Simulation summary

Task: estimate the rev-vdW-DF2//r2SCAN+rVV10 result for the reaction Ru(tmm)(CO)3 → Ru(tmm)(CO)2* + CO* (Ru(tmm)(CO)3 = tricarbonyl(trimethylenemethane)ruthenium) at a full inhibitor layer of butylsilane (bound by SiH3(nBu) → SiC4H10* + H2; 6.3 per nm²), less one molecule per cell, on clean Ru(0001) (1.57 nm² supercell) (remark: not checked against measurements; a spectator ligand has slipped on or left its metal; other bonds change too; the inhibitors move aside, over an unknown barrier; the reference layer relaxed to a lower form).
Answer: reaction energy from the separated reactants to the adsorbed products 2.36 eV

Q: What does optB88-vdW//r2SCAN+rVV10 give for the reaction O-H* + Cu(hfac)2 → O-Cu(hfac)* + Hhfac (Cu(hfac)2 = bis(hexafluoroacetylacetonato)copper) at a full inhibitor layer of (dimethylamino)trimethylsilane (bound by SiMe3(NMe2) + H* → SiC3H9* + C2H7N; 2.8 per nm²) on amorphous SiO2 with 4.1 OH per nm² (1.45 nm² cell) (remark: not checked against measurements; one patch of a glass that a learned potential made; the slab has a lower form)?
A: The ΔE_TS (vs. separated reactants) is 1.04 eV, the E_TS(inhibited) − E_TS(uninhibited), each at its best site is 1.62 eV, the reaction energy from the separated reactants to the adsorbed products is 0.85 eV and the overall reaction energy, separated reactants to separated products is 0.60 eV.

Q: What does ωB97M-V//r2SCAN+rVV10 give for tetrakis(dimethylamido)hafnium adsorbed on a full inhibitor layer of phenol (bound by phenol → C6H5O* + H*; 1.7 per nm²), less one molecule per cell, on amorphous Si3N4 with 4.3 NH2 and 4.3 NH per 100 Å² of surface (1.16 nm² supercell) (remark: not checked against measurements; one patch of a glass that a learned potential made; the slab has a lower form)?
A: The ΔE_ads for the molecularly adsorbed state (negative = stable) is -1.22 eV.

Q: What does r2SCAN+rVV10 give for the reaction MoF4(μ-O)* + H2 → MoHF3(μ-O)* + HF on Si(100)-(2×1), with one H on each dimer atom, carrying the product of MoOF4 → MoOF4* (with new covalent bonds, with further changes of bonds) (1.18 nm² supercell) (remark: not checked against measurements; other bonds change too; the precursor's own reaction is doubtful)?
A: The reaction energy from the separated reactants to the adsorbed products is 0.31 eV, the overall reaction energy, separated reactants to separated products is 0.69 eV and the by-product desorption energy is 0.38 eV.

Task: estimate the transition-state theory on rev-vdW-DF2//r2SCAN+rVV10 result for tris(cyclopentadienyl)lanthanum adsorbed on a full inhibitor layer of (dimethylamino)trimethylsilane (bound by SiMe3(NMe2) + H* → SiC3H9* + C2H7N; 2.5 per nm²), less one molecule per cell, on amorphous HfO2 with 6.7 OH per nm² (1.19 nm² cell, gas at 10 Pa) (remark: not checked against measurements; one patch of a glass that a learned potential made; with estimated vibrations).
Answer: log10 θ_eq of the intact molecule at 250 °C, neglecting reactions -5.1

Q: What does optB88-vdW//r2SCAN+rVV10 give for the reaction [C6H6N]* + Ru(EtCp)2 → EtCp* + [C6H6N]Ru(EtCp) (Ru(EtCp)2 = bis(ethylcyclopentadienyl)ruthenium) at a full inhibitor layer of aniline (bound by aniline → C6H6N* + ½ H2; 3.9 per nm²) on bare Cu(100) (1.01 nm² cell) (remark: not checked against measurements; a higher saddle may lie on the way; a surface atom is drawn up, over an unknown barrier; an inhibitor lifts off the surface, over an unknown barrier; crowded by its periodic images; from a constrained structure, not a true saddle; the true top may be higher)?
A: The energy barrier with respect to the adsorbed state is 4.00 eV.

Q: What does r2SCAN+rVV10 give for the reaction MoO2Br* + H2 → MoHOBr(OH)* on amorphous MoO3 slab with 4.1 OH per nm², standing in for the native oxide on Mo, on which O-H* + MoO2Br2 → O-MoO2Br* + HBr has taken place (1.46 nm² supercell) (remark: not checked against measurements; one patch of a glass that a learned potential made; the precursor's own reaction is doubtful; the reference surface relaxed to a lower form)?
A: The reaction energy from the separated reactants to the adsorbed products is 0.31 eV.

Q: What does transition-state theory on optB88-vdW//r2SCAN+rVV10 give for dimethylbis(methylcyclopentadienyl)hafnium adsorbed on a full inhibitor layer of acetic acid (bound by AcOH → C2H3O2* + ½ H2; 7.4 per nm²), less one molecule per cell, on clean W(110) (1.48 nm² supercell) (remark: not checked against measurements; its electronic state is in doubt; with estimated vibrations)?
A: The base-10 logarithm of the rate constant for desorption of the intact molecule in s⁻¹ at 150 °C is 12.4.

Task: estimate the r2SCAN+rVV10 result for bis(ethylcyclopentadienyl)ruthenium adsorbed on bare TaN(100), cubic phase, distorted (1.54 nm² supercell) (remark: not checked against measurements; a structure isn't fully relaxed; the ideal slab's distortion is peculiar to this cell).
Answer: ΔE_ads for the molecularly adsorbed state (negative = stable) -1.19 eV

Q: What does transition-state theory on optB88-vdW//r2SCAN+rVV10 give for RuO4 adsorbed on a full inhibitor layer of octylphosphonic acid (bound by OctPO3H2 → PC8H18O3* + ½ H2; 5.0 per nm²) on bare (100) face of TiN (1.78 nm² surface unit cell, gas-phase pressure of 10 Pa) (remark: not checked against measurements; its electronic state is in doubt; with estimated vibrations)?
A: The log10 θ_eq of the intact molecule at 250 °C, neglecting reactions is 0.0.

Task: estimate the optB88-vdW//r2SCAN+rVV10 result for HfCl4 adsorbed on a full inhibitor layer of butanethiol (bound by BuSH + OH* → C4H9S* + H2O; 5.8 per nm²) on hydroxylated hexagonal La2O3(0001), with 10.0 OH per nm² (1.20 nm² cell) (remark: not checked against measurements; the slab has a lower form; the surface has many forms, and lower ones may exist).
Answer: ΔE_ads for the molecularly adsorbed state (negative = stable) -0.48 eV

Q: What does transition-state theory on ωB97M-V//r2SCAN+rVV10 give for the reaction O-H* + Ru(PhEt)(Et-chd) → O-Ru(Et-chd)(PhEt·H)* (Ru(PhEt)(Et-chd) = (1-ethyl-1,4-cyclohexadiene)(ethylbenzene)ruthenium) on a-Si2N2O with mixed termination (1.7 NH2 + 3.4 OH + 3.4 NH per nm²) (1.18 nm² surface unit cell, gas-phase pressure of 10 Pa) (remark: r2SCAN+rVV10 missed its lab check on sticking probabilities; a higher saddle may lie on the way; a lower path may exist; an unconfirmed saddle; crowded by its periodic images; from a constrained structure, not a true saddle; its edge-sharing tetrahedra may be unusually reactive; one patch of a glass that a learned potential made; the product can fall back, so it assumes a further step that takes 1 s; the slab has a lower form; with estimated vibrations)?
A: The log10 of the net rate per site in s⁻¹ at 150 °C, for this reaction in the absence of competing ones is -17.0, the log10 of the net rate per site in s⁻¹ at 250 °C, for this reaction in the absence of competing ones is -16.9, the log10 of the net rate per site in s⁻¹ at 350 °C, for this reaction in the absence of competing ones is -16.8 and the log10 of the net rate per site in s⁻¹ at 450 °C, for this reaction in the absence of competing ones is -16.7.

Q: What does transition-state theory on optB88-vdW//r2SCAN+rVV10 give for AlCl3 adsorbed on a full inhibitor layer of aniline (bound by aniline → C6H6N* + ½ H2; 2.6 per nm²) on clean Mo(110) (1.54 nm² surface unit cell, gas-phase pressure of 10 Pa) (remark: not checked against measurements; with estimated vibrations)?
A: The log10 θ_eq of the intact molecule at 250 °C, neglecting reactions is 0.0.

Task: estimate the optB88-vdW//r2SCAN+rVV10 result for the reaction C4H7O* + H2 → butanal + H* at a full inhibitor layer of butanal (bound by butanal → C4H7O* + ½ H2; 6.1 per nm²) on clean Co(0001) (1.47 nm² supercell) (remark: r2SCAN+rVV10 missed its lab check on layers' densities and losses; a higher saddle may lie on the way; the reference surface relaxed to a lower form; the surface rearranged as it relaxed).
Answer: ΔE_TS (vs. separated reactants) 0.19 eV

Q: What does transition-state theory on rev-vdW-DF2//r2SCAN+rVV10 give for the reaction MoO2Cl2 → MoOCl2* + O* at a full inhibitor layer of (dimethylamino)trimethylsilane (bound by SiMe3(NMe2) → SiC5H14N* + ½ H2; 2.0 per nm²) on bare Rh(111) (0.99 nm² cell, gas at 10 Pa) (remark: not checked against measurements; its electronic state is in doubt; r2SCAN+rVV10's magnetism here may be an artefact; the inhibitors move aside, over an unknown barrier; with estimated vibrations)?
A: The log10 of the rate constant from the adsorbed state in s⁻¹ at 400 °C is 3.0.

Q: What does transition-state theory on r2SCAN+rVV10 give for MoCl5 adsorbed on a full inhibitor layer of butylphosphonic acid (bound by BuPO3H2 → PC4H10O3* + H*; 2.8 per nm²) on wurtzite CoO(0001) with 5.7 bridging OH per nm² (a model of cobalt's native oxide) (1.40 nm² cell, gas at 10 Pa) (remark: not checked against measurements; with estimated vibrations)?
A: The log10 θ_eq of the intact molecule at 400 °C, neglecting reactions is 0.0.